Computed values

Formula; Space group; Theory; Remark; net magnetic moment μ [μB/atom]
Cu4CoSc2AlF24; P2/m; r2SCAN+U; the magnetic order is undecided; 0.1
Ag2SnTe2S; No. 36; r2SCAN+rVV10; -; 0.0
NaIn2Bi; No. 51; r2SCAN+rVV10; -; 0.0
Rb5ZnGeBr3; No. 129; r2SCAN; -; 0.0
carbon; No. 227; r2SCAN; -; 0.0
AuIn2AsTe2; No. 121; r2SCAN; -; 0.0
Ta2MoO8; No. 8; r2SCAN; -; 0.0
ScZr3B8; No. 191; r2SCAN; -; 0.0
LiAgMgSiS4; No. 7; r2SCANh; -; 0.0
Ir2AsO5; Immm; r2SCAN+rVV10; -; 0.0
TaWO4; I41md; r2SCAN; -; 0.0
Mn2Sc2S5; No. 20; r2SCAN+rVV10; -; 0.0
Hf3P4; No. 6; r2SCAN+rVV10; -; 0.0
Fe2PdAg; No. 139; r2SCAN; -; 1.6
Au2Sn2O3; No. 6; r2SCAN+rVV10; -; 0.0
CrSn2O6; No. 60; r2SCAN+U+rVV10; the magnetic order is undecided; 0.2